Simulation summary

Within DFT-HSE06, LaW17C18 (R3m) is found to have a DOS within ~0.4 eV of EF of 0.249 states/eV per atom.

Within DFT (LDA), a neutral Ag vacancy (site 3 of 3) in Ag5Zn2Ga4 (P-1) (33-atom cell) is found to have a DOS within ~0.4 eV of EF of 0.284 states/eV per atom.

Within DFT-PBEsol, Pt substituting for Pd (6-fold site) in La6Pd13Zn4 (Im-3m) (1 in 26) is found to have a DOS within ~0.4 eV of EF of 0.382 states/eV per atom.

A neutral Cu vacancy in SrPtCuAs2 (P4/nmm) (30-atom cell) was studied in DFT-PBEsol, where its DOS within ~0.4 eV of EF equals 0.321 states/eV per atom.

Within DFT (LDA), orthorhombic UFeSi (#62) is found to have a DOS within ~0.4 eV of EF of 1.616 states/eV per atom.

Within HSE06+D3(BJ), Cl substituting for Se (site 2 of 4) in monoclinic Hf2ZrSnSe8 (#10) (substituted fraction x = 1/16) is found to have a DOS within ~0.4 eV of EF of 0.103 states/eV per atom.

tetragonal Pt2CuGa (#123) was studied in DFT-HSE06, where its DOS within ~0.4 eV of EF equals 0.188 states/eV per atom.

Pb substituting for Ag in Mg3Ag2Ga9 (C2/m) (1 in 4) was studied in HSEsol, where its DOS within ~0.4 eV of EF equals 0.289 states/eV per atom.

A neutral La antisite on the Ag site in monoclinic La2AgSi (#11) (32-atom supercell) was studied in r2SCAN+SOC, where its DOS within ~0.4 eV of EF equals 0.884 states/eV per atom.

Within DFT-HSE06, Cs2ZnF5 (P4/mmm) (remark: doubtful: the average over energy may be far from the value at the Fermi level itself, and can even change the other way) is found to have a DOS within ~0.4 eV of EF of 0.424 states/eV per atom.

Within TM, Hf5S3Se5Te2 (P3m1) is found to have a DOS within ~0.4 eV of EF of 0.231 states/eV per atom.

A neutral Zr vacancy (next to 6 Al, 7 Au and 1 Ni) in trigonal Zr2NiAu3Al2 (#156) (32-atom supercell) was studied in DFT (LDA), where its DOS within ~0.4 eV of EF equals 0.491 states/eV per atom.

Within DFT-r2SCAN, Co substituting for Fe in monoclinic MnFe2Pt2Ni5 (#12) (substituted fraction x = 1/6) is found to have a DOS within ~0.4 eV of EF of 0.627 states/eV per atom, a spin polarisation in the vicinity of the Fermi level of -48.00 %, a net spin magnetization integrated over the cell of 41.36 μB and a maximum site-projected spin moment of 3.632 μB.

hexagonal CaPdNi3B (#191) was studied in DFT-PBEsol, where its DOS within ~0.4 eV of EF equals 0.575 states/eV per atom.

Within mBEEF, hexagonal Y8Te (#189) is found to have a DOS within ~0.4 eV of EF of 1.067 states/eV per atom.

Within DFT-PBEsol, hexagonal MgAu6Ag (#187) is found to have a DOS within ~0.4 eV of EF of 0.308 states/eV per atom.